crystal & space group & system & functional & remark & result \\
\hline
wurtzite GaN & - & ($\mathrm{P_{N}}$–$\mathrm{Li_{Ga}}$) defect complex, charge -1, spin 1/2, about C3v symmetry, nucleus: N with 3 Ga at 1.89 to 1.90 Å and 1 Li at 1.96 Å, 3.1 Å from the atom with the most spin, mean of 3 alike & r2SCAN on HSE06 geometries & in a test radical the isotropic part was over 25% off the all-electron value & isotropic ¹⁴N hyperfine coupling a 14.0 MHz; axial ¹⁴N hyperfine coupling b (A∥ = a + 2b) 4.87 MHz \\
beta-Si$_{3}$N$_{4}$ & - & ($\mathrm{Ti_{Si}}$–$\mathrm{C_{Si}}$) defect complex, charge -1, spin 1/2, about Cs symmetry, nucleus: N with 1 C at 1.34 Å, 1 Si at 1.71 Å and 1 Ti at 1.99 Å, 1.99 Å from the atom with the most spin & PBEsol on HSE06 geometries & - & isotropic ¹⁴N hyperfine coupling a -5.17 MHz; axial ¹⁴N hyperfine coupling b (A∥ = a + 2b) -0.59 MHz; net spin on the atom (in its Voronoi cell) 0.019 electrons \\
2H-AlN & - & ($\mathrm{Zr_{Al}}$–$\mathrm{Y_{Al}}$) defect complex, charge 0, spin 1/2, about Cs symmetry, nucleus: N with 2 Al at 1.82 Å, 1 Zr at 2.14 Å and 1 Y at 2.17 Å, 2.14 Å from the atom with the most spin & hybrid DFT (HSE06) & - & isotropic ¹⁴N hyperfine coupling a -2.42 MHz; axial ¹⁴N hyperfine coupling b (A∥ = a + 2b) 2.27 MHz; quadrupole coupling eQVzz/h of ¹⁴N -1.22 MHz; field-gradient asymmetry η 0.56; net spin on the atom (in its Voronoi cell) 0.070 electrons; net s spin on the atom (in its PAW sphere) -0.001 electrons \\
c-BN & - & $\mathrm{Mn_{B}}$ defect, charge +1, spin 1/2, about D2d symmetry, nucleus: N with 3 B at 1.55 to 1.57 Å and 1 Mn at 1.75 Å, 1.75 Å from the atom with the most spin, mean of 4 alike & DD-PBE0 on HSE06 geometries & - & isotropic ¹⁴N hyperfine coupling a -4.44 MHz; axial ¹⁴N hyperfine coupling b (A∥ = a + 2b) -1.64 MHz; net spin on the atom (in its Voronoi cell) -0.018 electrons \\
zinc-blende GaP & F$\bar{4}$3m & ($\mathrm{O_{P}}$–$\mathrm{N_{P}}$) defect complex, charge 0, spin 1/2, about Cs symmetry, nucleus: N with 4 Ga at 2.02 to 2.05 Å, part of the defect, 2.05 Å from the atom with the most spin & DD-PBE0 on HSE06 geometries & - & isotropic ¹⁴N hyperfine coupling a 36.5 MHz; axial ¹⁴N hyperfine coupling b (A∥ = a + 2b) 3.07 MHz; quadrupole coupling eQVzz/h of ¹⁴N -0.34 MHz; net spin on the atom (in its Voronoi cell) 0.077 electrons \\
HfO2 & Pca21 & N on O's site next to N on O's site, charge +1, spin 1/2, on the O site with 3 Hf at a mean 2.10 Å and the O site with 3 Hf at a mean 2.10 Å, about C1 symmetry, nucleus: N with 1 N at 1.37 Å and 2 Hf at 2.05 to 2.16 Å, part of the defect and with the most spin & r2SCAN on HSE06 geometries & the electron may be partly the host's own; in a test radical the isotropic part was over 25% off the all-electron value & isotropic ¹⁴N hyperfine coupling a 36.6 MHz; axial ¹⁴N hyperfine coupling b (A∥ = a + 2b) 28.9 MHz \\
sinoite (Si$_{2}$N$_{2}$O) & - & $\mathrm{Mn_{Si}}$ defect, charge -1, spin 2, about C1 symmetry, nucleus: N with 2 Si at 1.67 Å and 1 Mn at 1.96 Å, 1.96 Å from the atom with the most spin & r2SCAN on HSE06 geometries & in a test radical the isotropic part was over 25% off the all-electron value & isotropic ¹⁴N hyperfine coupling a 4.81 MHz; axial ¹⁴N hyperfine coupling b (A∥ = a + 2b) 0.60 MHz \\
A-La$_{2}$O$_{3}$ & - & ($\mathrm{Si_{La}}$–$\mathrm{N_{O}}$) defect complex, charge -1, spin 1/2, on the O site with 4 La at a mean 2.39 Å, about C1 symmetry, nucleus: N with 1 Si at 1.70 Å and 3 La at 2.50 to 2.58 Å, part of the defect, 4.24 Å from the atom with the most spin & hybrid DFT (HSE06) & this charge is never the stable one; the cell is far too small for this state & isotropic ¹⁴N hyperfine coupling a 0.42 MHz; axial ¹⁴N hyperfine coupling b (A∥ = a + 2b) 0.05 MHz; quadrupole coupling eQVzz/h of ¹⁴N 0.80 MHz; field-gradient asymmetry η 0.47; net spin on the atom (in its Voronoi cell) 0.001 electrons \\